Computed values

With HSE06 (relaxed in HSE06), we obtain for O vacancy in amorphous In–Ga–Zn–O with a cation ratio In:Ga:Zn of 2:3:1 (independent structural model 2 with 174 atoms) (remark: a learned potential made the glass; not checked against measurements; corrected for the glass's own relaxation) a long-range migration barrier from the deepest site (charge +2) of 1.88 eV.

Calculations on oxygen vacancy in amorphous mixed In–Zn oxide, metal ratio In:Zn = 2:1 (independent structural model 8 with 168 atoms) with DFT-HSE06 (remark: a learned potential made the glass; not checked against measurements; the highest saddle's energy is only estimated; corrected for the glass's own relaxation) yield a long-range migration barrier from the deepest site (charge +2) of 1.48 eV.

Calculations on interstitial H in amorphous InGaZnO4 of low density (4.75 g/cm³) (168-atom sample no. 3) with DFT-HSE06 (remark: a learned potential made the glass; the activation energy is too high, to judge by measurements) yield a long-range migration barrier from the deepest site (charge +1) of 1.71 eV.

With DFT-HSE06, we obtain for H_i in a-In-Ga-Zn-O (In:Ga:Zn = 1:3:2) (independent structural model 1 with 168 atoms) (remark: a learned potential made the glass; the activation energy is too high, to judge by measurements) a long-range migration barrier from the deepest site (charge +1) of 1.40 eV.

With HISS, we obtain for oxygen vacancy in amorphous mixed In–Zn oxide, metal ratio In:Zn = 1:1 (independent structural model 6 with 162 atoms) (remark: a learned potential made the glass; not checked against measurements) a long-range migration barrier from the deepest site (charge +2) of 1.26 eV.

Calculations on an O vacancy in amorphous In-Ga oxide (In:Ga = 2:1) (180-atom sample no. 3) with DD-PBE0 (remark: a learned potential made the glass; not checked against measurements) yield a long-range migration barrier from the deepest site (charge +2) of 1.36 eV.

Calculations on interstitial H in amorphous In-Ga-Zn oxide (In:Ga:Zn = 3:1:2) (168-atom sample no. 3) with HSE06 (relaxed in HSE06) (remark: a learned potential made the glass; the activation energy is too high, to judge by measurements; corrected for the glass's own relaxation) yield a long-range migration barrier from the deepest site (charge +1) of 1.39 eV.

Calculations on interstitial H in amorphous In-Ga-Zn oxide (In:Ga:Zn = 4:2:3) (168-atom sample no. 3) with DFT-r2SCAN (remark: a learned potential made the glass; the activation energy is too high, to judge by measurements; corrected for the glass's own relaxation) yield a long-range migration barrier from the deepest site (charge +1) of 1.41 eV.